Simulation summary

MgSn (Pm3̄m, No. 221) by MACE-MPA-0 (machine-learned potential) => volume 24.4 Å3/atom